Calculated properties

GeIr2Se2S (Pc, monoclinic) | r2SCAN+rVV10 | density 10.11 g/cm³ | energy above competing phases 37 meV/atom | cohesive energy 5.10 eV/atom
InY2KTe4 (R-3m, rhombohedral) | r2SCAN+rVV10 | density 5.12 g/cm³ | energy above competing phases 10 meV/atom | cohesive energy 4.19 eV/atom
Tc3TaC (Pm-3m, cubic) | r2SCAN | density 12.03 g/cm³ | energy above competing phases 134 meV/atom | states at Fermi level 0.66 per eV per atom
CsClF (I4/mmm, tetragonal) | r2SCAN+rVV10 | density 3.73 g/cm³ | energy above competing phases -7 meV/atom | cohesive energy 3.07 eV/atom
BiNaTe2 (R-3m, rhombohedral) | r2SCAN+rVV10 | density 6.26 g/cm³ | energy above competing phases -63 meV/atom | cohesive energy 2.80 eV/atom
TaBe4NaO7 (F-43m, cubic) | r2SCAN | density 5.11 g/cm³ | energy above competing phases 20 meV/atom | cohesive energy 6.32 eV/atom
Al3Ni5 (Cmmm, orthorhombic) | r2SCAN | density 6.85 g/cm³ | energy above competing phases -9 meV/atom | cohesive energy 4.81 eV/atom | states at Fermi level 0.47 per eV per atom [experiment: density = 6.7 g/cm³]
La7Al (P-6m2) | r2SCAN | density 6.19 g/cm³ | cohesive energy 3.95 eV/atom | states at Fermi level 1.529 per eV per atom